Computed values

formula  symmetry  case  theory  remark  result
HfZrO4  Pc  F on O's site next to F on O's site, polar orthorhombic phase, Hf and Zr in alternate (001) planes, charge +1, spin 1/2, on the O site with 1 Hf and 2 Zr at a mean 2.11 Å and the O site with 2 Hf and 1 Zr at a mean 2.11 Å, about C1 symmetry, nucleus: Zr with 7 O at 2.06 to 2.26 Å, 3.42 Å from the atom with the most spin  HSE06  this charge is never the stable one  net spin on the atom (in its Voronoi cell) 0.019 electrons; net s spin on the atom (in its PAW sphere) 0.004 electrons; net d spin on the atom (in its PAW sphere) 0.014 electrons
amorphous indium zinc oxide with an atomic In:Zn ratio of 1:5  -  Zn atom (bonded to 3 O; to 4 O without the defect; 1.87 Å from the defect) at an O vacancy holding one H (charge -1; as H on metal; the missing O was bonded to 1 In and 3 Zn; nearest metals Zn at 1.6 Å, Zn at 1.9 Å, In at 2.1 Å, Zn at 2.5 Å and Zn at 3.1 Å)  r2SCAN  not checked against measurements; a learned potential made the glass; it may ionize in a larger cell; metals trap two of the electrons, and in HSE06 such forms are almost never as stable as charge +1; without the cell's charged background, about 0.2 eV higher per unit of positive charge; with the core hole its sign may differ  initial-state Zn 1s binding-energy shift (relative to its element's mean in the defect-free film) 0.33 eV; initial-state Zn 1s binding-energy shift (relative to the same atom without the defect) 0.60 eV
aqueous [Fe(C2H8N2)2(H2O)2]²⁺  -  octahedral, quintet, ligand bound by 4 amine N; ligand, in any protonation state: ethylenediamine  ωB97M-V/SMD//B3LYP-D4 with 12 explicit outer waters  -  total intrinsic atomic orbital charge on the outer waters 0.22 e
clean (110) face of InAs  -  reaction AsH3(g) → AsH2* + H* (dissociative adsorption; AsH2 goes to the In atom and H to the As atom) at two bonded surface atoms (bare In and bare As), 1.57 nm² cell  r2SCAN+rVV10  -  zero-point correction to the activation barrier (from the adsorbed state) -0.10 eV; zero-point correction to the transition-state energy (relative to the separated reactants) -0.05 eV; zero-point correction to the adsorption energy before reaction 0.05 eV; zero-point correction to the reaction energy (from the separated reactants to the product) 0.02 eV
reaction Ni(iPr-amd)2* → Ni(iPr-amd)* + iPr-amd* on Ni/Si-terminated NiSi(111) precovered with 3.9 I per nm²  -  1.54 nm² cell, iPr-amd: N,N'-diisopropylacetamidinate  harmonic transition-state theory on RPBE//rev-vdW-DF2  the surface itself rearranges; the layer rearranges into a higher form than its reference, and a lower one may exist; close to its periodic image, so may depend on the cell's size; the path may rise further; a lower path may have been missed; getting through the layer probably has a higher barrier; only an estimate, as no saddle converged; may be too fast, as any rise to the separated fragments isn't counted  log10 of the reaction probability per collision from the gas (300 °C, if the layer doesn't block it) -47.3
surface reaction WOCl4_ad → WCl4_ad + O_ad on Si-terminated WSi2(112) (tetragonal phase) in the presence of 7.2 coadsorbed H per nm²  -  1.24 nm² cell  RPBE//rev-vdW-DF2  the layer rearranges into a higher form than its reference, and a lower one may exist; DFT didn't follow the whole path; the reactant is unbound in this method, so this means little  activation barrier from the adsorbed reactant 1.21 eV
monoclinic Ga2O3  -  complex formed by a hafnium atom occupying a gallium lattice site and a carbon atom occupying an oxygen lattice site, charge -1, on the Ga site with 6 O at 1.94 to 2.08 Å and the O site with 4 Ga at 1.87 to 2.08 Å, atom: C with 3 Ga at 1.86 to 1.97 Å and 1 Hf at 2.10 Å, part of the defect  r2SCAN ΔSCF  such values missed their lab check  initial-state part of the C 1s shift (relative to interstitial C at charge +4) -10.58 eV
zincblende CdTe  -  molybdenum atom occupying a cadmium lattice site, net spin 3 μB at charge +1 and 4 μB at charge 0  HISS  such values missed their lab check  emission width at 0 K (electron capture at charge +1) 0.13 eV; emission width at 0 K (hole capture at charge 0) 0.14 eV
NH3* → NH2* + H* on Mo(321) already carrying 3.0 × 10¹⁴ (CH3)3CN/cm²  -  1.67 nm² cell  harmonic transition-state theory on r2SCAN+rVV10//rev-vdW-DF2  the same calculation in rev-vdW-DF2 missed its lab check on clean surfaces' barriers; the layer has a lower arrangement that the search missed; counts from the reactant's rearranged layer; the top may be too high, as its layer is in a higher form than the reactant's; the search may have missed a lower arrangement of the layer; any barrier to entering the layer is left out  log10 of the reaction probability per collision from the gas (300 °C, if the layer doesn't block it) 0.0
Zr substituting for Ni at the Σ5 (310)[001] symmetric tilt grain boundary in CsCl-type NiAl  -  one Zr atom per 0.52 nm² of boundary, pulled along its normal at 0 K with the lateral lattice held, 112-site bicrystal 5.7 Å across at its narrowest with boundaries 13 Å apart  RPBE  not checked against measurements; usually a few % past an instability  ideal tensile strength (the highest normal stress) 15.8 GPa
a-In–Ga–Zn–O with cation ratio In:Ga:Zn = 3:1:1  -  nearest metal to an H on metal at interstitial H (charge -1)  LAK on r2SCAN geometries  such values missed their lab check, which had only other elements; a learned potential made the glass; some sites aren't minima in HSE06; some sites include a lasting rearrangement of the glass; most sites probably have a lower form  size of the quadrupole coupling C_Q of ¹¹⁵In (mean over 18 sites where that is In) 269 MHz; size of the quadrupole coupling C_Q of ¹¹⁵In (lowest of 18 sites where that is In) 129 MHz; size of the quadrupole coupling C_Q of ¹¹⁵In (highest of 18 sites where that is In) 428 MHz; scatter (1σ) of the size of the quadrupole coupling C_Q of ¹¹⁵In (over 18 sites where that is In) 80 MHz; size of the quadrupole coupling C_Q of ¹¹⁵In (mean over the 4 sites where it's bonded to 4 O and 1 H) 262 MHz; size of the quadrupole coupling C_Q of ¹¹⁵In (mean over the 14 sites where it's bonded to 5 O and 1 H) 271 MHz
monoclinic HfO2  P21/c  Nb on Hf's site next to S on O's site, charge 0, spin 1/2, on the O site with 3 Hf at a mean 2.08 Å, about C1 symmetry, nucleus: O with 1 Nb at 2.11 Å and 3 Hf at 2.15 to 2.24 Å, 2.11 Å from the atom with the most spin, the higher in isotropic coupling's size of 2 such  PBEsol on HSE06 geometries  -  isotropic ¹⁷O hyperfine coupling a 0.36 MHz; axial ¹⁷O hyperfine coupling b (A∥ = a + 2b) -6.33 MHz; quadrupole coupling eQVzz/h of ¹⁷O 0.74 MHz; net spin on the atom (in its Voronoi cell) 0.053 electrons
gaseous SeMePh  -  name: methyl(phenyl)selenium  ωB97M-V without VV10//ωB97X-D3(BJ)  not checked against measurements  mean static electronic polarizability 16.9 Å³
rutile SnO2  P42/mnm, No. 136  technetium atom occupying a tin lattice site, net spin 1 μB at charge +2 and 2 μB at charge +1  r2SCAN + one-dimensional multiphonon theory with HSE06 coupling  such values missed their lab check badly, and real capture can be far faster  direct multiphonon capture cross-section at 300 K (hole capture at charge +1) 1.9e-19 cm²
gaseous Pt(CO)2(PMe3)⁺  -  doublet, cation of: dicarbonyl(trimethylphosphine)platinum  ωB97X-D3(BJ)  -  zero-point energy 3.589 eV
layered hexagonal ZnO, held flat, with Al substituted on 12.5% of cation sites and 6.25% of cation sites left vacant for charge compensation  -  stress-free, one quasi-random Zn39Al6O48 cell  HSE06 on r2SCAN+rVV10 geometries  not checked against measurements  highest filled level relative to the wurtzite phase's (aligned at the anions) -0.28 eV; lowest empty level relative to the wurtzite phase's (aligned at the anions) 0.05 eV